Compound & Functional & Remark & Hopping rate per path in the easiest direction at 25 °C [s⁻¹] & Hopping rate per path in the easiest direction at 100 °C [s⁻¹] & Hopping rate per path in the easiest direction at 250 °C [s⁻¹] & Hopping rate per path in the easiest direction at 400 °C [s⁻¹] \\
\hline
gallium adatom on copper (111) & transition-state theory on RPBE with r2SCAN+rVV10's prefactor & the same calculation in r2SCAN+rVV10 missed its lab check on barriers; only a scale, as the barrier is under 3 kT & 3.2e+11 & 4.4e+11 & 6.1e+11 & 7.4e+11 \\